{"formula": "RuCl(CO)₂* → RuCl(CO)* + CO* step on ruthenium/silicon-terminated CsCl-type RuSi(110)", "xc": "rev-vdW-DF2", "remark": "this method missed its lab check", "activation barrier from the adsorbed reactant [eV]": 0.79}
{"formula": "gas-phase reaction HfCl2(OiPr)2 → HfCl2(OiPr) + OiPr", "xc": "ωB97M(2)//PBE0-D3(BJ)", "remark": "not checked against measurements", "bond dissociation enthalpy at 298 K [kJ/mol]": 518.5}
{"formula": "gas-phase reaction CH3C(O)CHO → CH3CO + HCO", "xc": "PBE0-D3(BJ)", "remark": "not checked against measurements", "reaction enthalpy at 298 K [kJ/mol]": 296.7, "reaction entropy at 298 K and 1 bar [J/(mol K)]": 179}
{"formula": "oxygen vacancy in an O-rich W(110)/m-HfO₂(010)/W(110) stack (5.6 additional O per nm²)", "case": "mixed Hf/W site (2 Hf, 1 W), 1.9 Å from the electrode's outermost plane at interface 2, 9.4×10¹³ cm⁻²", "xc": "DFT-HSE06", "remark": "one site in one model; only its sign was checked against measurements", "shift of the electron barrier (positive if the effective work function rises) [eV]": -0.11}
{"formula": "non-crystalline Al₂SiO₅", "case": "reaction Si-O + H2O → Si-OH + H-O of one molecule with one Si-O bond, for one representative 1.61 Å Si–O bond, attacked Si coordinated by 4 O, leaving O by 2 Si, Si–O–Si angle 144°", "xc": "transition-state theory on r2SCAN+rVV10", "remark": "not checked against measurements; a learned potential made the glass; other bonds change too; the search is unsure in glasses with a metal; the highest of 2 saddles; includes the molecule's move from another atom, where it may react more easily; a higher saddle may lie on the way; no tunnelling or back reaction", "log10 of the rate constant in s⁻¹ (once the molecule is beside the bond, 400 °C)": -5.9, "log10 of the rate constant in s⁻¹ (once the molecule is beside the bond, 900 °C)": 2.2}
{"formula": "beta-Si3N4", "sg": "P63/m", "case": "Fe on Si's site, charge -1, spin 5/2, about Cs symmetry, nucleus: Fe with 4 N at 1.89 to 1.90 Å, part of the defect and with the most spin", "xc": "PBEsol on HSE06 geometries", "net spin on the atom (in its Voronoi cell) [electrons]": 3.782}
{"formula": "AlRh", "sg": "Pm3̄m", "case": "isolated [110] nanowire with a diameter of 1.83 nm, made, periodic Al₄₂Rh₄₂ cell of 84 atoms, current parallel to the wire at 300 K, weighted by atomic-sphere projections", "xc": "DFT-r2SCAN", "remark": "the k-mesh may miscount a channel", "share of the ballistic conductance (on the undercoordinated atoms) [%]": 69.0}
{"formula": "hydroxylated bixbyite In2O3(111), with 3.4 bridging OH per nm²", "case": "surface In atom (bonded to 5 O, and to S of the adsorbate; 1.6 Å below the adsorbate-free surface's top heavy atom) beside reacted EtSH (split into C2H5S (on In) and H (on O)), coverage 0.56 per nm²", "xc": "HSE06 ΔSCF on r2SCAN+rVV10 geometries", "remark": "its lab check passed, but had no case like this; other products may be lower", "core-level In 3d5/2 binding-energy shift (relative to the substrate's own line) [eV]": 0.39}